Simulation summary

Al₀.₆₇Sc₀.₃₃N in the flat-layer P6_3/mmc-type hexagonal structure (planarity imposed), with Ca on 8.33% and Ti on 8.33% of cation sites, zero pressure, one Al₂₄Sc₁₆Ti₄Ca₄N₄₈ SQS by r2SCAN+rVV10 -> ECN of Al 4.4, average bond length of Al 1.983 Å, ECN of Sc 4.8, average bond length of Sc 2.125 Å, ECN of Ti 4.7, average bond length of Ti 2.012 Å
the gas-phase dissociation Mn(OH)(hfac)⁺ → Mn(hfac)⁺ + OH, hfac: hexafluoroacetylacetonato by ωB97M-V//ωB97X-D3(BJ) (remark: not checked against measurements) -> energy of dissociation at 0 K 2.66 eV
coherent, periodic (110) multilayer of perovskite-phase BaTiO₃ and BaZrO₃, 2 and 2 cation planes in turn, stress-free, space group Pma2 by r2SCAN+rVV10 (remark: not checked against measurements) -> maximum oxygen offset with respect to its site in the ideal structure 0.12 Å
hexagonal La2O3 in P-3m1, Hf on La's site next to Y on La's site, in its lowest form at each charge by DFT-r2SCAN (remark: not checked against measurements) -> lowest diagonal component of the elastic dipole tensor in its principal axes, for charge state -1 and a Fermi level at the valence band edge (positive if it swells the crystal) -8.3 eV, second-largest principal value of the elastic dipole tensor P_ij at q = -1 with the Fermi level at the valence band edge (positive sign for expansion) -2.7 eV, largest elastic dipole eigenvalue at charge -1, Fermi energy at the valence-band maximum (positive if the lattice expands) -0.6 eV
monoclinic HfO₂, nitrogen-on-oxygen substitution complexed with a tantalum-on-hafnium substitution, 4-fold Hf-coordinated O site, mean distance 2.20 Å, total magnetic moment 1 μB for q = -1 and 2 μB for q = -2 by DFT-r2SCAN (remark: the pair isn't bound at some charges; one charge would lose its carrier to a band; the host also self-traps holes; such values missed their lab check) -> 0 K emission peak width (FWHM) for capture of a VBM hole by the -2 charge state 0.48 eV
wz-AlN:Mg,Sn with 16.7% Mg and 16.7% Sn as percentages of all cation sites, no applied stress, one quasirandom Al₃₂Mg₈Sn₈N₄₈ supercell, single-domain homogeneous reversal by way of the h-BN-type structure by r2SCAN+rVV10 (remark: this method missed its lab check; real films switch at far lower fields) -> intrinsic coercive field from the maximum slope of the switching path, forward 27.2 MV/cm, ideal coercive field from the steepest point of the switching energy profile, backward 26.1 MV/cm
alpha-Al2O3 in R-3c, N on O's site next to a vacancy of O, net spin 0 μB at charge +1 and 1 μB at charge 0 by DFT-r2SCAN (remark: from an extrapolated curve; such barriers missed their lab check, and real ones can be far lower) -> classical electron capture barrier at charge +1 from the configuration coordinate diagram 1.08 eV
gaseous CrO2Et2, name: diethyldioxochromium by binary-encounter-Bethe (BEB) theory on Hartree-Fock orbitals with an ωB97M-V threshold (remark: not checked against measurements; its ionization threshold is unsure) -> maximum total electron-impact ionization cross section 15.9 Å², electron impact energy at maximum σ_ion 86 eV
rutile (TiO₂), ruthenium-on-titanium substitution, charge 0, spin 1, about D2h symmetry, nucleus: O with 3 Ti at 1.91 to 1.99 Å, 5.39 Å from the atom with the most spin, mean of 4 alike by PBEsol on HSE06 geometries (remark: the sign means little, as η is near 1) -> ¹⁷O NQCC 1.05 MHz
gallium zinc oxide (amorphous, 2 Ga per 1 Zn), O atom (bonded to 3 Ga at 1.86 to 1.95 Å), quenched sample no. 8, free of defects by DFT-r2SCAN (remark: such values missed their lab check; a learned potential made the glass) -> C_Q(¹⁷O) 7.00 MHz, η (EFG) 0.39
Ge(111) with a full layer of H, one on each top Ge atom, etch step (*Ge)3Ge(NH2) + HF(g) → (*Ge)2GeF(NH2) + *GeH (HF breaking the Ge-Ge back bond), 1.25 nm² supercell by r2SCAN+rVV10 -> product-state length of the new Ge-F bond 1.78 Å, product-state length of the new Ge-H bond 1.54 Å
tetragonal SrTiO3 in I4/mcm, vanadium (V, which isn't a vacancy) on Ti's site, charge 0, spin 1/2, about C1 symmetry, nucleus: V with 6 O at 1.75 to 2.02 Å, part of the defect and with the most spin by r2SCAN on HSE06 geometries (remark: not checked against measurements; some of the distortion may be the host's own) -> quadrupole coupling constant e²qQ/h for ⁵¹V -3.85 MHz
cubic ordered AlSb₀.₁₂₅As₀.₈₇₅ in F4̄3m, sulfur-on-arsenic substitution, ordered alloy, 24g Wyckoff site, 4-fold Al coordination, average bond length 2.47 Å by DD-RSH-CAM -> closest sulfur–aluminum distance, charge state +1 2.45 Å, displacement of S from the lattice site in charge state +1 0.01 Å
adsorbed WOCl₄ on tetragonal WSi₂(112) (Si termination, 18.5 W/nm² preadsorbed), supercell area of 1.24 nm² by rev-vdW-DF2 (remark: an adsorbed state may be short-lived; it may split as it lands; the layer is metastable) -> minimum W-W bond length between adsorbate and surface 2.63 Å, nearest surface W distance from adsorbate Cl 2.42 Å, nearest surface W distance from adsorbate O 2.06 Å, longest W–Cl bond in the adsorbed species 2.76 Å, r(W–O) within the adsorbate 1.96 Å
adsorbed Al monomer at a type-B step (triangular microfacet) on Ag(111) by DFT-PBEsol (remark: the adatom is metastable, as it's lower once it enters or rearranges the surface) -> ΔE(terrace → step foot) -0.774 eV
two-layer HfSSe-on-GaSe stack in AbbA CbA order, S-Hf-Se from the bottom within HfSSe, stacking listed bottom to top, anions in uppercase, layers strained to a common in-plane lattice constant by r2SCAN+rVV10 (remark: not checked against measurements) -> calculated bandgap 1.1 eV
gaseous PH(NH2), name: amidohydridophosphorus by binary-encounter-Bethe (BEB) theory on G0W0 levels//ωB97X-D3(BJ) (remark: this method missed its lab check; a structure keeps a stray imaginary mode) -> maximum total electron-impact ionization cross section 7.24 Å²
clean (110) face of AlSb, reaction As2(g) → As2* (adsorption of a growth species), 1.61 nm² supercell by r2SCAN+rVV10 (remark: not checked against measurements) -> adsorption energy E_ads (negative if bound) -1.62 eV
the reaction Ir(MeCp)(chd)* + O* → Ir(MeCp)* + cyclo[CH(O)CHCH2CH2CHCH]* on Ir(100), chd: 1,3-cyclohexadiene by optB88-vdW//rev-vdW-DF2 (remark: the same calculation in rev-vdW-DF2 missed its lab check; an adsorbate's ring lies on the surface, and has nearly left its metal; the path may rise further; the barrier may be far too high, as the path may not begin at the reactant's lowest pose; only an estimate, as no saddle converged) -> activation barrier from reactants adsorbed at infinite separation 1.36 eV
indium gallium oxide (amorphous, 1 In per 5 Ga), Ga atom (bonded to 4 O; 3.60 Å from the defect) at interstitial H (charge -1; as H on metal; nearest metals Ga at 1.5 Å, In at 2.3 Å, Ga at 2.3 Å, Ga at 3.5 Å and Ga at 3.5 Å) by LAK on r2SCAN geometries (remark: such values missed their lab check; a learned potential made the glass; usually not the lowest form at this charge; includes a lasting rearrangement of the glass) -> ⁷¹Ga QCC (C_Q) 26.4 MHz
bilayer of SnSSe (S-Sn-Se from the bottom) sliding from AbC AbC to AbC BcA stacking, atomic planes listed from the bottom, A/B/C for anions and a/b/c for cations by HSE06-D3(BJ) on r2SCAN+rVV10 geometries (remark: not checked against measurements) -> change in the electrostatic potential rise from the vacuum below to the vacuum above 35.0 mV, reversible 2D polarisation P_⊥ (half the absolute change in perpendicular dipole moment per unit area) 0.155 pC/m
amorphous In-Zn oxide (In:Zn = 2:1), Zn atom (bonded to 3 O; to 4 O without the defect; 2.14 Å from the defect) at an O vacancy (charge +2; the missing O was bonded to 3 In and 1 Zn; nearest metals Zn at 2.1 Å, In at 2.4 Å, In at 2.5 Å, In at 3.0 Å and Zn at 3.7 Å) by DFT-r2SCAN (remark: such values missed their lab check; a learned potential made the glass; includes a lasting rearrangement of the glass) -> ⁶⁷Zn quadrupole coupling C_Q (eQV_zz/h) 48.3 MHz, η (EFG) 0.21
amorphous In-Zn oxide (In:Zn = 1:2), O atom (bonded to 2 In and 2 Zn; 3.80 Å from the defect) at interstitial H (charge +1; as a hydroxyl; nearest metals Zn at 2.5 Å, In at 2.6 Å, Zn at 2.6 Å, Zn at 2.6 Å and In at 3.0 Å) by DFT-r2SCAN (remark: not checked against measurements; a learned potential made the glass; includes a lasting rearrangement of the glass; without the cell's charged background, about 0.2 eV higher per unit of positive charge; with the core hole its sign may differ) -> initial-state ΔBE(O 1s) vs. the O mean in the defect-free film 0.01 eV, change in the atom's initial-state O 1s binding energy on introducing the defect 0.35 eV
α-cristobalite SiO₂(101) at a hydroxyl coverage of 4.9 nm⁻² (one OH per silanol Si), reaction O-GaEt2* + H2O2 → O-GaEt(OOH)* + C2H6 (co-reactant's ligand exchange; following O-H* + GaEt3 → O-GaEt2* + C2H6; the grafted Ga is bonded to one O and one OH of the surface), cell area 1.63 nm² by transition-state theory on HSE06-D3(BJ)//r2SCAN+rVV10 (remark: r2SCAN+rVV10 missed its lab check on barriers) -> log10 surface reaction rate constant (s⁻¹, from the adsorbed state, 100 °C) -1.4, log10 surface reaction rate constant (s⁻¹, from the adsorbed state, 200 °C) 1.5, log10 surface reaction rate constant (s⁻¹, from the adsorbed state, 300 °C) 3.4, log10 surface reaction rate constant (s⁻¹, from the adsorbed state, 400 °C) 4.7
reaction Al(N(CH3)2)2(acac)* → Al(N(CH3)2)(acac)* + N(CH3)2* on Al-terminated NiAl(100), acac: acetylacetonate by harmonic transition-state theory on r2SCAN+rVV10//rev-vdW-DF2 (remark: the same calculation in rev-vdW-DF2 missed its lab check on barriers) -> decadic logarithm of the forward rate coefficient in s⁻¹ at 200 °C 6.5, decadic logarithm of the forward rate coefficient in s⁻¹ at 300 °C 7.7, decadic logarithm of the forward rate coefficient in s⁻¹ at 400 °C 8.5, log10 of the reverse reaction rate per site in s⁻¹ at unit coverages and 300 °C 4.1, log10 of the reactive sticking probability at 300 °C 0.0
SiH₂Cl₂* → SiH₂Cl* + Cl* on the Ni-terminated (100) surface of δ-Ni₂Si (b < a < c setting) with 2.9 CH₂CHCH₂/nm² preadsorbed, supercell area of 1.05 nm² by harmonic transition-state theory on r2SCAN+rVV10//rev-vdW-DF2 (remark: the same calculation in rev-vdW-DF2 missed its lab check on clean surfaces' barriers; the layer rearranges into a higher form than its reference, and a lower one may exist) -> decadic logarithm of the forward rate coefficient in s⁻¹ at 200 °C 1.7, decadic logarithm of the forward rate coefficient in s⁻¹ at 300 °C 3.6, decadic logarithm of the forward rate coefficient in s⁻¹ at 400 °C 5.0, log10 of the reverse reaction rate per site in s⁻¹ at unit coverages and 300 °C 2.0, log10 of the unblocked reaction probability per gas-surface encounter at 300 °C (no blocking by the layer) -0.2
Si₀.₇₅Ge₀.₂₅(110)/SiO₂ interface with Si₀.₇₅Ge₀.₂₅ pseudomorphically strained to Si, Si dangling bond (backed by three Si, a centre of the Pb family) with added Cl near the interface, at a depth of 0.8 Å in the Si₀.₇₅Ge₀.₂₅ from interface 2 by HISS (remark: one site in one model; shallow levels aren't counted; a lower structure may be missing) -> stable charge from the valence band maximum to the conduction band minimum of Si₀.₇₅Ge₀.₂₅ 0.00 e
Si-O bond-breaking step in the aqueous etch of Si(CH₃)₂(OH)-OSiH₃ (low-k organosilicate glass cluster model) by two HF, associative route in 1 M pre-associated etchant with 3 extra explicit solvent waters by PBE0-D3(BJ)/SMD//B3LYP-D4 (remark: this method missed its lab check) -> ΔG‡ at 25 °C (maximum rise in G from the reactants or any prior minimum) 80.1 kJ/mol, log10 of the per-bond transition state theory rate in s⁻¹ at 25 °C with 1 M preformed etchant complex -1.2
Ti3SiC2 in P63/mmc, K migration by the vacancy mechanism, on Si's site, paired with a vacancy of Si by PBEsol on r2SCAN geometries (remark: the same calculation in r2SCAN missed its lab check; diffusion in real samples may be far faster) -> activation energy of diffusion with equilibrium vacancies, referenced to bulk Si 3.45 eV
In2O3 (Ia-3) with Mn on 3.12% of the In sites (9.5×10²⁰ cm⁻³), periodic array of neutral dopants, site beside 6 O, at the undoped r2SCAN lattice, site symmetry 2, no spin-orbit coupling by TASK on r2SCAN geometries (remark: not checked against measurements; another form is close in energy, and other methods may prefer it) -> calculated mean energy of the second-lowest majority-spin in-gap impurity band relative to the VBM 0.96 eV, calculated second-lowest majority-spin gap impurity band minimum relative to the VBM 0.94 eV, calculated E_top − E_VBM of the second-lowest majority-spin impurity band in the gap 0.97 eV, fractional occupancy of the second-lowest impurity band in the band gap, majority spin 100 %, on-site Mn contribution to the second-lowest majority-channel impurity band in the forbidden gap 46 %, percentage of the second-lowest-energy majority-spin dopant-induced gap band residing on atoms next to manganese 42 %
amorphous Si3N4 with 4.3 NH2 and 4.3 NH per nm², etch step (*N)3Si(NH2) + HF(g) + NH3(g) → (*N)2SiF(NH2) + *NH + NH3(g) (HF breaking the Si-N back bond, with NH3 as the proton's relay), at the Si that starts bonded to N at 1.73, N at 1.73, N at 1.79 and N at 1.79 Å, whose 1.79 Å bond breaks, 1.16 nm² cell by rev-vdW-DF2//r2SCAN+rVV10 (remark: not checked against measurements; a better way to the gas may need less; its edge-sharing tetrahedra may be unusually reactive; one patch of a glass that a learned potential made; one site of one small amorphous model; other bonds change too; the product has a lower form; the surface is metastable, as it has a lower form) -> desorption energy of the gas-phase product 0.30 eV
amorphous In2O3, O atom (neighbours In at 2.07 Å (which has 5 O), In at 2.15 Å (5 O), In at 2.21 Å (6 O), In at 2.30 Å (6 O)), defect-free, quenched sample 5, 1 eV broadening, energy scale calibrated to ZnO's measured peak by r2SCAN with a full core hole (remark: such values missed their lab check; a learned potential made the glass) -> O K-edge XANES onset energy at σ = 0.25 Mb 531.36 eV, centroid energy of the O K-edge absorption spectrum between 528 and 548 eV 538.52 eV, location of the 1st of 3 maxima in the O K-edge absorption cross-section 533.0 eV, photon energy of O K-edge absorption peak 2 of 3 537.8 eV, energy of the 3rd of 3 peaks in the O K-edge XAS spectrum 540.8 eV